DFT results

Ta4W in I4/m, (100) surface, t_film = 10.9 Å | HSE (remark: doubtful: it includes the strain energy of another functional's geometry) | surface energy σ 3.2 J/m2
Mg3Zr4 in P63/m, (0001) surface, 12.4 Å film | r²SCAN | surface energy σ 1.3 J/m2
CuSn2 in Fm-3m, (111) surface, t_film = 14.8 Å | r²SCAN | surface energy σ 0.5 J/m2
La5Ga2 in C2/c, (100) surface, 8.0 Å film | HSE (remark: doubtful: it includes the strain energy of another functional's geometry) | surface energy σ 0.8 J/m2
V3Ru4Zn in R-3m, (11-20) surface, t_film = 8.4 Å | HISS (remark: doubtful: it includes the strain energy of another functional's geometry) | surface energy σ 2.9 J/m2
CrCo5 in Cm, (010) surface, t_film = 6.2 Å | MEAM (force field) | surface energy σ 2.0 J/m2
Ni3Sb in I4/mmm, (100) surface, t_film = 3.7 Å | GGA-PBEsol | surface energy σ 1.8 J/m2
Ti5Ni3 in P4/mmm, (110) surface, t_film = 6.3 Å | GGA-PBEsol | surface energy σ 2.1 J/m2
Rh3Cu in I4/mmm, (100) surface, t_film = 7.5 Å | optB88-vdW (remark: doubtful: it includes the strain energy of another functional's geometry) | surface energy σ 2.3 J/m2
CsRb4Br5 in I4/mmm, (100) surface, 9.8 Å film | r2SCAN+D3(BJ) | surface energy σ 0.3 J/m2
ErAg2In in Fm-3m, (110) surface, 9.7 Å film | r²SCAN | surface energy σ 1.1 J/m2
L12 VCo3, (311) surface, t_film = 5.2 Å | r²SCAN (remark: doubtful: the reference from which the result counts may be unsound) | surface energy σ 2.7 J/m2